DFT results

Calculations on TaCdSe2 in P-6m2 with DFT-r2SCAN (remark: without LO-TO splitting) yield a top optical phonon of 274 cm⁻¹.
With DFT-PBE, we obtain for rhombohedral PbNi3SnS2 in R-3m, #166 (under biaxial strain of +1.2% in the (0001) plane) a strain normal to the (0001) plane of -1.271 %.
With DFT-PBEsol, we obtain for rhombohedral Hf5SiN8 in R-3m, #166 (pressure: 10 GPa) a lattice constant a of 6.239 Å, a lattice constant c of 14.60 Å, a density of 10.45 g/cm³ and a mean distance to the nearest neighbour of 1.999 Å.
Calculations on ScInB2O6 in R-3 (+2.4% uniaxial strain along [1-100]) with PET-MAD-S 1.6 (machine-learned potential) yield a volume of 10.3 Å³ per atom.
With DFT-r2SCAN, we obtain for orthorhombic La-123 (under biaxial strain of +2% in the (001) plane, other dimensions fixed) (remark: doubtful) an energy relative to the unstrained cell of 10.03 meV/atom.
With vdW-DF-cx, we obtain for CaCl2-type platinum dioxide a volume of 10.7 Å³ per atom.
With non-SCC DFTB (tight binding), we obtain for 4H-silicon carbide in P63mc, #186 (under biaxial strain of +2.4% in the (0001) plane) an energy relative to the unstrained cell of 17.31 meV/atom and a mean in-plane stress, positive in tension of 9.746 GPa.
With DFT-PBEsol, we obtain for trigonal MgCoAsCl in P3m1, #156 a net moment of 0.46 μB per atom.